First-principles data

atomic H on C6H6-precovered Ru(0001) (1.3 C6H6/nm²), 1.59 nm² cell by rev-vdW-DF2 → shortest bond from adsorbate H to surface Ru 1.89 Å